Calculated properties

With r2SCAN-D4//ωB97X-D3(BJ), we obtain for the gas-phase ion-pair formation e⁻ + AlMe(OMe)2 → AlMe(OMe)⁺ + OCH3⁻ + e⁻ (remark: not checked against measurements) a reaction threshold energy from thermochemistry at 0 K of 9.76 eV. Calculations on the reaction WO$_2$F(g) + e⁻ → WO$_2$⁺(g) + F⁻(g) + e⁻ with ωB97M-V//ωB97X-D3(BJ) (remark: not checked against measurements) yield a reaction threshold energy from thermochemistry at 0 K of 11.74 eV. Calculations on the gas-phase electron-impact dissociative ionization Te(OH) + e⁻ → Te⁺ + OH + 2e⁻ with r2SCAN-D4//ωB97X-D3(BJ) (remark: not checked against measurements) yield a reaction threshold energy from thermochemistry at 0 K of 11.63 eV. Calculations on the gas-phase dissociative ionization e⁻ + SiCpMe → SiCp + CH3⁺ + 2 e⁻ with B2GP-PLYP-D3(BJ)//ωB97X-D3(BJ) (remark: not checked against measurements) yield a reaction threshold energy from thermochemistry at 0 K of 12.68 eV. Calculations on the ionizing collision of an electron with a free RuF(CO)$_4$ molecule producing Ru(CO)$_4$ + F⁺ + 2e with r2SCAN-D4//ωB97X-D3(BJ) (remark: not checked against measurements) yield a reaction threshold energy from thermochemistry at 0 K of 21.12 eV. Calculations on the gas-phase dissociative ionization e⁻ + Htriaz → triaz⁺ + H + 2 e⁻ (parent molecule: 1,3-diisopropyltriazene, triaz: the neutral radical of the 1,3-diisopropyltriazenido ligand) with ωB97M-V//ωB97X-D3(BJ) yield a reaction threshold energy from thermochemistry at 0 K of 10.50 eV. Calculations on e + MoClBr$_3$ → Cl + MoBr$_3$+ + 2e (dissociative ionization, gas phase) with CCSD(T)//ωB97X-D3(BJ) (remark: not checked against measurements; some of this molecule's thresholds have a large triples correction) yield a reaction threshold energy from thermochemistry at 0 K of 12.04 eV. With CCSD(T)//ωB97X-D3(BJ), we obtain for the appearance of W⁺ from gas-phase WBr under electron impact (co-products: Br + 2 e⁻) (remark: not checked against measurements; includes a large, rough spin-orbit shift) a reaction threshold energy from thermochemistry at 0 K of 11.17 eV. Calculations on the gas-phase dissociative electron attachment e⁻ + AsH(OMe) → AsH + OCH3⁻ with B2GP-PLYP-D3(BJ)//ωB97X-D3(BJ) (remark: not checked against measurements) yield a reaction threshold energy from thermochemistry at 0 K of 1.31 eV. Calculations on the gas-phase dissociative ionization e⁻ + CF3CF=CH2 → CH2CFCF2⁺ + F + 2 e⁻ (parent molecule: 2,3,3,3-tetrafluoropropene) with CCSD(T)//ωB97X-D3(BJ) yield a reaction threshold energy from thermochemistry at 0 K of 13.14 eV. Calculations on the reaction SnFI(g) + e⁻ → SnI⁺(g) + F⁻(g) + e⁻ with CCSD(T)//ωB97X-D3(BJ) (remark: not checked against measurements) yield a reaction threshold energy from thermochemistry at 0 K of 8.61 eV. With CCSD(T)//ωB97X-D3(BJ), we obtain for the gas-phase dissociative ionization e⁻ + SnH2F → SnHF + H⁺ + 2 e⁻ (remark: not checked against measurements) a reaction threshold energy from thermochemistry at 0 K of 15.10 eV.